Calculated properties

Task: estimate the r2SCAN result for BaPt4In (F-43m).
Answer: states at Fermi level with spin-orbit coupling 0.33 per eV per atom